compound & space group & method & result \\
\hline
tetragonal ordered Cd0.8Hg0.2S & I-4 & r2SCAN & lowest optical phonon at the zone centre (negative if imaginary) 40.64 cm⁻¹; mean lattice thermal conductivity at 300 K 2.536 W/(m K); lattice thermal conductivity across the c axis at 300 K 2.663 W/(m K); mean lattice thermal conductivity at 300 K with a single isotope of each element 2.570 W/(m K) \\
tetragonal Ru-Ir-Ni-Al compound RuIrNiAl3 & P4mm & r2SCAN-L & density of states within about 0.2 eV of the Fermi level 0.269 states/eV per atom \\